When trimethylaluminium adsorbed on OH-terminated amorphous SiO2 (4.1 OH nm⁻²) (A = 1.45 nm² per cell) is calculated with HSE06-D3(BJ)//r²SCAN+rVV10 (remark: not checked against measurements; one patch of a glass that a learned potential made; the slab has a lower form), the molecular adsorption energy (negative if bound) is -1.10 eV.
When an In atom (bonded to 5 O at 2.06 to 2.33 Å) in amorphous InGaZnO4 of low density (4.75 g/cm³) (defect-free, quenched sample 5) is calculated with r²SCAN with semicore states (remark: such values missed their lab check, which had only other elements; a learned potential made the glass; the sign means little, as η is near 1), the quadrupole coupling C_Q of ¹¹⁵In is -170 MHz.
We ran r²SCAN+rVV10 on an unsupported (110) thin film of polar orthorhombic HfO2 (space group Pmn21) with a thickness of 3 metal-atom layers (pristine surface, indexed using lattice parameters 3.4, 5.1 and 3.8 Å) (remark: not checked against measurements) and found that its mean bond length of O bound to 2 cations (at the surface) is 2.03 Å, its mean Bader charge of O bound to 2 cations (at the surface) is -1.29 e, its mean bond length of O bound to 3 cations (at the surface) is 2.14 Å, its mean Bader charge of O bound to 3 cations (at the surface) is -1.34 e, its mean bond length of O bound to 4 cations (at the surface) is 2.19 Å and its mean Bader charge of O bound to 4 cations (at the surface) is -1.34 e.